Simulation summary

Formula, Case, Method, Remark, Result
5-layer stack of BN in Ab Ca Ab Bc Ca stacking, "sites lettered from the bottom, anions in capitals", LDA, not checked against measurements, "ΔV (electrostatic potential averaged over atomic sites, layer 2 − layer 1, counted from the bottom) -126.4 mV; ΔV (electrostatic potential averaged over atomic sites, layer 3 − layer 2, counted from the bottom) 142.7 mV; ΔV (electrostatic potential averaged over atomic sites, layer 4 − layer 3, counted from the bottom) 147.8 mV; ΔV (electrostatic potential averaged over atomic sites, layer 5 − layer 4, counted from the bottom) 131.3 mV"
5-layer stack of WS2 in AbA BcB CaC BcB CbC stacking, "sites lettered from the bottom, anions in capitals", rev-vdW-DF2 with spin-orbit coupling, not checked against measurements, "ΔV (electrostatic potential averaged over atomic sites, layer 2 − layer 1, counted from the bottom) -51.7 mV; ΔV (electrostatic potential averaged over atomic sites, layer 3 − layer 2, counted from the bottom) -59.7 mV; ΔV (electrostatic potential averaged over atomic sites, layer 4 − layer 3, counted from the bottom) 58.9 mV; ΔV (electrostatic potential averaged over atomic sites, layer 5 − layer 4, counted from the bottom) -8.4 mV"
5-layer stack of MoS2 in AbA BcB CaC BcB CbC stacking, "sites lettered from the bottom, anions in capitals", LDA, not checked against measurements, "ΔV (electrostatic potential averaged over atomic sites, layer 2 − layer 1, counted from the bottom) -68.4 mV; ΔV (electrostatic potential averaged over atomic sites, layer 3 − layer 2, counted from the bottom) -80.7 mV; ΔV (electrostatic potential averaged over atomic sites, layer 4 − layer 3, counted from the bottom) 78.1 mV; ΔV (electrostatic potential averaged over atomic sites, layer 5 − layer 4, counted from the bottom) -13.6 mV"
5-layer stack of WSe2 in AbA CaC AcA CaC AcA stacking, "sites lettered from the bottom, anions in capitals", optB86b-vdW, not checked against measurements, "ΔV (electrostatic potential averaged over atomic sites, layer 2 − layer 1, counted from the bottom) 57.6 mV; ΔV (electrostatic potential averaged over atomic sites, layer 3 − layer 2, counted from the bottom) 0.7 mV; ΔV (electrostatic potential averaged over atomic sites, layer 4 − layer 3, counted from the bottom) -0.1 mV; ΔV (electrostatic potential averaged over atomic sites, layer 5 − layer 4, counted from the bottom) -8.8 mV"
4-layer stack of H-MoTe2 in AbA BcB CaC AcA stacking, "sites lettered from the bottom, anions in capitals", HSE06 on r2SCAN+rVV10 geometries, not checked against measurements, "ΔV (electrostatic potential averaged over atomic sites, layer 2 − layer 1, counted from the bottom) -43.2 mV; ΔV (electrostatic potential averaged over atomic sites, layer 3 − layer 2, counted from the bottom) -51.4 mV; ΔV (electrostatic potential averaged over atomic sites, layer 4 − layer 3, counted from the bottom) -9.3 mV"
4-layer MoSe2 slab with the stacking sequence AbA CaC BcB CbC, "sites lettered from the bottom, anions in capitals", LDA, not checked against measurements, "ΔV (electrostatic potential averaged over atomic sites, layer 2 − layer 1, counted from the bottom) 81.1 mV; ΔV (electrostatic potential averaged over atomic sites, layer 3 − layer 2, counted from the bottom) 66.7 mV; ΔV (electrostatic potential averaged over atomic sites, layer 4 − layer 3, counted from the bottom) -12.7 mV"